Within r2SCAN meta-GGA, Sn substitutional for Cu at the θ-CuAl₂ (211) twin boundary (substituting for Cu 2.8 Å from the boundary plane, one solute atom per 0.74 nm²) (remark: not checked against measurements; a lower, rearranged form isn't counted) is found to have a solute binding energy relative to a substitutional site in bulk CuAl₂, negative if bound of 0.39 eV.